Computed values

SevenNet-l3i5 (machine-learned potential) gives Sc2CaHfO6 (R3) a Hill shear modulus of 67.85 GPa, a polycrystalline Young's modulus (Hill) of 176.8 GPa, an elastic constant C11 of 270.5 GPa, an elastic constant C12 of 130.8 GPa, an elastic constant C13 of 90.92 GPa and an elastic constant C33 of 205.6 GPa.
Stillinger-Weber (force field) predicts that HgSeTeZn (#160) has a Hill shear modulus of 20.69 GPa, a polycrystalline Young's modulus (Hill) of 54.98 GPa, an elastic constant C11 of 79.52 GPa, an elastic constant C12 of 38.67 GPa, an elastic constant C13 of 38.26 GPa and an elastic constant C33 of 91.98 GPa.
SevenNet-0+D3(BJ) (machine-learned potential) gives Sn3SSe5 (P3m1) a Hill shear modulus of 14.10 GPa, a polycrystalline Young's modulus (Hill) of 37.88 GPa, an elastic constant C11 of 87.85 GPa, an elastic constant C12 of 38.80 GPa, an elastic constant C13 of 24.09 GPa and an elastic constant C33 of 42.85 GPa.
GFN1-xTB (tight binding) gives wurtzite CuI a Hill shear modulus of 17.69 GPa, a polycrystalline Young's modulus (Hill) of 47.79 GPa, an elastic constant C11 of 77.80 GPa, an elastic constant C12 of 43.21 GPa and an elastic constant C13 of 37.29 GPa.